Calculated properties

MoRh2Zn [I4/mmm]
functional: DFT (PBEsol)
ρ × λ (directional average): 12.51 10⁻¹⁶ Ω m²
resistivity–mean free path product in the basal plane: 12.59 10⁻¹⁶ Ω m²
bulk resistivity × MFP, c direction: 12.34 10⁻¹⁶ Ω m²
VRH Poisson's ratio: 0.348
longitudinal sound velocity vl (polycrystalline): 5.758 km/s
polycrystalline shear wave velocity: 2.780 km/s

MoHfGe2 [R-3m, No. 166]
functional: DFT (PBEsol)
ρ × λ (directional average): 18.64 10⁻¹⁶ Ω m²
resistivity–mean free path product in the basal plane: 15.55 10⁻¹⁶ Ω m²
bulk resistivity × MFP, c direction: 30.99 10⁻¹⁶ Ω m²
VRH Poisson's ratio: 0.352
longitudinal sound velocity vl (polycrystalline): 4.663 km/s
polycrystalline shear wave velocity: 2.229 km/s